DFT results

compound; space group; case; measured; method; remark; result
orthorhombic MgSiN₂ (100); #33; 13.2 Å film; bulk MgSiN2 (Pna21): band gap = 5.6 eV (X-ray emission and absorption); HSE06@PBE; -; theoretical band gap 3.6 eV
Fe₆GaBi; #187; V_Fe[0] center (site 2 of 2), 24-atom cell, from the pure elements; -; r2SCAN meta-GGA; doubtful: it includes the strain energy of another functional's geometry; formation enthalpy 0.2 eV
ferroelectric LiTaO₃; -; Li_Ta[0] center, 40-atom cell, from the pure elements; -; GGA-PBEsol; -; formation enthalpy 13.7 eV
AlN; -; slab cut parallel to the (112̄0) plane, about 8 Å thick; -; GGA-PBE; -; "cell parameter a 5.024 Å; b-axis lattice constant 5.425 Å; mean nearest-neighbour (NN) spacing 1.848 Å; vertical distance between the top and bottom atoms 6.231 Å"
Pt₃CuAl₈; #65; Pb_Al center (next to 4 Pt), 1 in 16; -; optB88-vdW; -; DOS within ~0.4 eV of EF 0.369 states/eV per atom
Ru₂Rh (001); #15; 10.6 Å film; -; GGA-PBEsol; -; DOS within ~0.2 eV of EF 1.199 states/eV per atom
Ru₅Si₃; #55; -; -; DFT-LDA; -; volume per atom 13 Å³ per atom
BeZn₃O₄; #121; V_Be[0] center, 32-atom cell, from the pure elements; -; GGA-PBE; doubtful: it includes the strain energy of another functional's geometry; formation enthalpy 8.6 eV